Within HSE06 with spin–orbit coupling, the Al-doped a-Ti₀.₅₀Si₀.₅₀/Si contact (sample 15, dopant on Si site 4 in the film, coordination 6 Ti + 2 Si) is found to have a ΔE_seg (bulk reference) of -1.22 eV and a change in electron barrier height (ΔΦB,n) of -0.162 eV. a-Ti₀.₃₃Si₀.₆₇/Si interface model 2 with S_Si in plane 2 (site 1, 4 Si in the first shell) was studied in r2SCAN, where its ΔV (doped − undoped) equals 0.0304 Å³, its residual energy E_res after removing the dopant equals 0.00039 eV and its absolute residual volume change after dopant removal equals 0.68 Å³.